First-principles data

compound  symmetry  system  method  remark  result
Rb2RuCl4Br2  I4/mmm  -  DFT (PBEsol)  -  electronic DOS in a window of about ±0.4 eV centered on the Fermi energy 0.447 states/eV per atom; spin polarization around the Fermi energy -85.81 %; Voigt–Reuss–Hill shear modulus 6.94 GPa; isotropic Young's modulus in the Voigt–Reuss–Hill (VRH) scheme 17.88 GPa; elastic tensor component C11 24.80 GPa; elastic tensor component C12 7.14 GPa
α-zinc orthovanadate  -  P_Zn defect (site 1 of 2), 1 in 6  hybrid DFT (HSE06)  doubtful: it includes the strain energy of another functional's geometry  ΔE_sub 1.72 eV
YGaF6  Fm-3m  (001) surface, 12.2 Å film  SevenNet-l3i5 (machine-learned potential)  -  surface energy σ 0.67 J/m²
Nb4Pt5Ge5  C2  neutral Pt vacancy (7-fold site), 28-atom cell, from the pure elements  DFT (PBEsol)  -  energy of formation 2.63 eV
monoclinic RuBiSb(110) slab  P21/c  8.7 Å film  DFT (r2SCAN)  -  work function Φ 4.44 eV
orthorhombic V5Ru6Zn(010) slab  Cmmm  12.6 Å film  DFT (LDA)  -  work function Φ 4.81 eV
tetragonal Ca3Y  P4/nmm  -  DFT (r2SCAN)  -  electronic DOS in a window of about ±0.4 eV centered on the Fermi energy 1.170 states/eV per atom
tetragonal Co3Zn(110) slab  P4/mmm  5.3 Å film  DFT (LDA)  -  magnetization M 1.21 Bohr magnetons per atom
Ca4Cu2S5O  C2/m  -  MACE-MPA-0 (machine-learned potential)  -  bulk modulus B 62 GPa
anti-CdI2-type Ti2O  P-3m1  Al substituting for Ti, 1 in 18  DFT (r2SCAN)  -  electronic DOS in a window of about ±0.4 eV centered on the Fermi energy 0.336 states/eV per atom
tetragonal NbFeNiGa(100) slab  I-4m2  5.8 Å film  hybrid DFT (HSE06)  doubtful: it includes the strain energy of another functional's geometry  surface energy σ 2.72 J/m²
Fe6CoPd5  Immm  -  DFT (PBEsol)  without LO-TO splitting  ω_max(Γ) 261 cm⁻¹
lautite (CuAsS)  Pnma  (110)-oriented surface, 7.1 Å film  DFT (r2SCAN)  doubtful: it includes the strain energy of another functional's geometry  surface energy σ 0.64 J/m²
Ba2HfO4  I4/mmm  -  r2SCAN+D3(BJ)  -  calculated band gap 3.83 eV
La2NiGaO6  C2/m  neutral O vacancy (site 2 of 2), 40-atom cell  hybrid DFT (HSE06)  doubtful  net spin magnetisation per cell 4 μB
TiNb2Co4Ge4  Imm2  -  DFT (r2SCAN)  -  volume per atom 13.6 Å3/atom